DFT results

La2Y2As3S in No. 65 / r2SCAN / compression modulus: 77 GPa
RbCaBrCl2 in No. 99 / HSE06 / calculated min. direct gap: 6.19 eV / calculated E_gap with SO coupling: 5.84 eV